Computed values

perovskite SrHfO3 with 1 Mg for Hf and 2 La for Sr in 8 formula units, lowest arrangement found, stress-free, space group P1, pseudocubic axes a ≤ b ≤ c; r2SCAN+rVV10 (remark: this method missed its lab check); ω_soft (E ∥ b) 235 cm-1; polar soft-mode frequency ωSM along c 149 cm-1; relative contribution of the soft mode to the lattice dielectric constant along a 0.18; relative contribution of the soft mode to the lattice dielectric constant along b 0.13; c-axis soft-mode contribution normalized to the c-axis ionic dielectric constant 0.14
anatase cell of 12 TiO2 units in which yttrium replaces 2 of the titanium atoms and 1 oxygen atom is missing, lowest in energy of the arrangements tried, cell shape and volume relaxed, space group P1, parent anatase cell axes with a ≤ b; r2SCAN+rVV10 (remark: this method missed its lab check; the cell is polar, so this may be a frozen ferroelectric's response); ω_soft (E ∥ b) 99 cm-1; c-axis soft-mode contribution normalized to the c-axis ionic dielectric constant 0.24